Computed values

1. hexagonal ScBeSi [P6_3/mmc]: r²SCAN ρ 3.01 g/cm³, energy above the convex hull of competing phases -24 meV per atom, E_coh 4.79 eV atom⁻¹, total DOS at the Fermi energy 0.41 per eV per atom
2. orthorhombic NaCrTcO4 [Cmc2_1]: r2SCAN+U maximum magnetic moment on an individual atom 2.30 μ_B, saturation magnetisation μ_0M_s 0.00 T, ferromagnetic stabilization energy relative to the lowest competing magnetic order -131 meV per magnetic atom
3. monoclinic LaYCu2Te4 [C2/m]: GGA-PBEsol magnetization M 0.00 μB/atom
4. rhombohedral KSnP [R3m]: HSE theoretical smallest direct band-gap energy E_g,dir 1.57 eV